ZrNbNi6 (space group P-6m2, No. 187) / r2SCAN / lowest principal value of ρe-ph at 300 K from r2SCAN with any correction for spin-orbit interaction 26.03 μΩ-cm
Mg2ZnAl3 (space group R-3m) / r2SCAN / lowest principal value of ρe-ph at 300 K from r2SCAN with any correction for spin-orbit interaction 7.86 μΩ-cm
Ca2YO3 (space group Immm, No. 71) / r2SCAN / lowest principal value of ρe-ph at 300 K from r2SCAN with any correction for spin-orbit interaction 19.64 μΩ-cm
Ti3GaO (space group Cmcm, No. 63), spin-orbit: if heavy / r2SCAN / lowest principal value of ρe-ph at 300 K from r2SCAN with any correction for spin-orbit interaction 27.02 μΩ-cm / resistivity anisotropy ρ_max/ρ_min (r2SCAN, with any spin-orbit correction) 5.35 / Ziman resistivity ρe-ph at T = 77 K (r²SCAN plus SOC correction, if any) 5.90 μΩ-cm / phonon-limited TCR at 300 K 0.396 % per K / Drude momentum relaxation time of electrons at 300 K in r2SCAN, with any spin-orbit coupling correction included 8.4 fs / ωp (r2SCAN + SOC correction, if any) 3.26 eV